First-principles data

compound & symmetry & theory & remark & result \\
\hline
tetragonal CsCdAs & P4/nmm, #129 & r2SCAN+rVV10 & - & shear modulus of elasticity 16 GPa; Young's modulus E 39 GPa \\
Magnéli phase V$_5$O$_9$ & P$\bar{1}$, #2 & a test of r2SCAN+U's magnetic order (no splitting calculated) & not an altermagnet & HSE06-calculated average altermagnetic (AM) splitting of opposite-spin bands 0.000 eV \\